Simulation summary

formula & space group & system & method & remark & result \\
\hline
MoOF/Mo(321) & - & - & detailed balance with unit sticking on rev-vdW-DF2 & this method missed its lab check on binding energies & log10 of the desorption rate constant in s⁻¹ at 200 °C -49.2; log10 of the desorption rate constant in s⁻¹ at 300 °C -37.4; log10 of the desorption rate constant in s⁻¹ at 400 °C -29.1 \\
gas-phase dissociation PdMe2 → PdMe + CH3 & - & - & PBE0-D3(BJ)//ωB97X-D3(BJ) & not checked against measurements & ΔE$_{diss}$(0 K) 2.09 eV \\
amorphous InGaZnO4 (cooled at 3 K/ps) & - & In atom (bonded to 6 O; 3.92 Å from the defect) (the lower in coupling of 2 such) at an O vacancy holding one H (charge +1; as H on metal; the missing O was bonded to 2 In and 1 Ga; nearest metals Ga at 1.8 Å, In at 2.0 Å, In at 2.4 Å, Zn at 3.2 Å and Zn at 3.3 Å) & HSE06 on r²SCAN geometries & such values missed their lab check, which had only other elements; a learned potential made the glass & ¹¹⁵In quadrupolar coupling constant C_Q -224 MHz \\
L12 Ni3Sn & Pm-3m & r2SCAN structure & LAK + Boltzmann transport with a constant mean free path & not checked against measurements & orbital contribution to the transverse MR ratio (3-axis avg., B·λ = 100 T·nm) 0.91 %; orbital contribution to the transverse MR ratio (3-axis avg., B·λ = 1000 T·nm) 34 %; longitudinal Lorentz-force magnetoresistance Δρ/ρ$_{0}$ (three-axis mean, B × mean free path = 100 T nm) 0.17 %; longitudinal Lorentz-force magnetoresistance Δρ/ρ$_{0}$ (three-axis mean, B × mean free path = 1000 T nm) 2.5 % \\
one Ru atom on free-standing intact monolayer h-BN under 2% biaxial tension & - & at the relaxed adatom position & r²SCAN+rVV10 & this method missed its lab check & out-of-plane distance from the centre plane of the sheet 1.77 Å \\
isolated system of one neutral carbon atom and one neutral tungsten atom & - & lowest electronic state found, unrestricted calculation & scalar-relativistic r²SCAN & spin-contaminated, so the true ground state's may differ & difference between the numbers of majority- and minority-spin electrons at 1 Å 2; difference between the numbers of majority- and minority-spin electrons at 1.1 Å 2 \\
the aqueous reaction H2O + SiF3(OP(O)(OH)2) → H3PO4 + SiF3(OH) & - & undissociated molecules at 1 mol/L in pure water, no explicit solvent & PBE0-D3(BJ)/SMD//B3LYP-D4 & checked against only a few measurements & ΔG at 25 °C -24.0 kJ mol⁻¹ \\
gas-phase reaction Zn(hmds)2 → Zn(hmds) + hmds & - & hmds: bis(trimethylsilyl)amido & a collision-limit estimate on ωB97M-V//PBE0-D3(BJ) & not checked against measurements & log10 k$_{∞}$ (s⁻¹), upper bound, 200 °C -23.4; log10 k$_{∞}$ (s⁻¹), upper bound, 300 °C -15.6; log10 k$_{∞}$ (s⁻¹), upper bound, 400 °C -10.1 \\
the reaction CHCHCHCHCC* + O* → CCHCHCHCC* + OH* on Cu(111) & - & - & RPBE//rev-vdW-DF2 & not checked against measurements & reaction energy with each species adsorbed separately -0.45 eV \\
W(110) with a (2×1) overlayer of 0.5 ML O in threefold hollow sites & - & reaction HfCp(NMe2)3 → C11H22HfN3* + H* (by C-H scission, on the surface's metal atoms; HfCp(NMe2)3 = (cyclopentadienyl)tris(dimethylamido)hafnium), 1.13 nm² of surface per supercell & r²SCAN+rVV10 & this method missed its lab check on barriers; crowded by its periodic images & E$_{a}$ from the adsorbed state 0.91 eV; E$_{TS}$ relative to the separated reactants -1.13 eV \\
an O vacancy with added N near the interface of amorphous SiO2 on amorphous InGaZnO4 (model 2) & - & 1.2 Å into the amorphous InGaZnO4 from interface 1 & HISS & one site in one model; one charge is only metastable; the glass itself may hold the carrier; the same calculation in HSE06 missed its lab check & ε(0/-1) − E$_{VBM}$, a-InGaZnO$_{4}$ 3.58 eV \\
gas-phase dissociation AlF3(OMe2) → AlF3 + Me2O & - & - & CCSD(T)//ωB97X-D3(BJ) & not checked against measurements & ΔE$_{diss}$(0 K) 1.54 eV \\
B1 MgO & - & tin on the magnesium site, charge state q = 0 & PBEsol (partly with r²SCAN force constants) + T-matrix and Boltzmann transport & the same calculation in r2SCAN missed its lab check & threshold defect concentration (10% decrease in lattice thermal conductivity κ$_{lat}$, 300 K) 1.7e+19 per cm³; threshold defect concentration (50% decrease in lattice thermal conductivity κ$_{lat}$, 300 K) 2.5e+20 per cm³ \\
shorted capacitor of wurtzite Al0.67Sc0.33N (0001) on Pt(111) and under Al(111) & - & 8 cation planes thick, ordered alloy with zigzag chains of the rarer cation, fcc Pt and fcc Al strained to fit the film, abrupt single-domain model, at the bottom electrode & RPBE on r²SCAN+rVV10 geometries & the same calculation in r2SCAN+rVV10 missed its lab check; an electrode reconstructed; includes any change in the interface's bonding & Φ$_{n}$(P away from electrode) − Φ$_{n}$(P toward electrode) -0.51 eV \\
wurtzite AlN & - & manganese on the aluminum site, neutral defect with 4 unpaired electrons, concentration 1 × 10²⁰ cm⁻³, directionally averaged & PBEsol (partly with r²SCAN force constants) + T-matrix and Boltzmann transport & the same calculation in r2SCAN missed its lab check; leaves out scattering by the defect's spin or reorientation; sensitive to a small gap between the defect's levels & κ$_{lat}$ at room temperature with boundary scattering (L = 20 nm) 27.4 W/m·K; κ$_{lat}$ at room temperature with boundary scattering (L = 100 nm) 54.1 W/m·K; κ$_{lat}$ at room temperature with boundary scattering (L = 1000 nm) 83.5 W/m·K \\
Sc/Nb co-doped orthorhombic Pbcn HfO$_{2}$ with 12.5% Sc and 12.5% Nb on the cation sites & - & 0 GPa, Hf$_{24}$Sc$_{4}$Nb$_{4}$O$_{64}$ quasirandom supercell, single configuration & r²SCAN+rVV10 & - & average Bader charge per Sc atom 2.14 e; average Bader charge per Hf atom 2.74 e; average Bader charge per Nb atom 2.90 e; average Bader charge per O atom -1.34 e \\